{"formula": "TaRhO4", "sg": "P2/c, no. 13", "xc": "MACE-MPA-0 (machine-learned potential)", "remark": "without LO-TO splitting", "highest phonon wavenumber at q = 0 (without LO–TO splitting) [1/cm]": 720}